First-principles data

## an N vacancy near the interface of Al2O3 on Al0.25Ga0.75N(0001), 6.1 Å into the Al0.25Ga0.75N from interface 2, the N face, (000-1), of Al0.25Ga0.75N against Al2O3, at a site bonded to 1 Al + 3 Ga
HSE06 results
remark: one site in one model; this method missed its lab check
optical (vertical) defect level for charge +1 → 0, referenced to the valence band edge of Al0.25Ga0.75N: 4.04 eV
Franck-Condon shift in the final state of the +1 → 0 charge transition: 0.71 eV
optical (vertical) defect level for charge 0 → +1, referenced to the valence band edge of Al0.25Ga0.75N: 2.49 eV
Franck-Condon shift in the final state of the 0 → +1 charge transition: 0.83 eV
mass-weighted atomic displacement on charge capture or emission, ΔQ (+1/0): 2.9 amu^½ Å

## V_N near the interfaces of Si3N4 on polar-terminated Al0.25Ga0.75N, 0.8 Å inside Al0.25Ga0.75N from its N-polar (000-1) interface with Si3N4 (interface 2), bonded to 3 Ga and 1 Si
HSE06 results
remark: one site in one model; this method missed its lab check
optical (vertical) defect level for charge 0 → -1, referenced to the valence band edge of Al0.25Ga0.75N: 3.85 eV
Franck-Condon shift in the final state of the 0 → -1 charge transition: 0.86 eV
optical (vertical) defect level for charge -1 → 0, referenced to the valence band edge of Al0.25Ga0.75N: 2.16 eV
Franck-Condon shift in the final state of the -1 → 0 charge transition: 0.84 eV
mass-weighted atomic displacement on charge capture or emission, ΔQ (0/-1): 3.3 amu^½ Å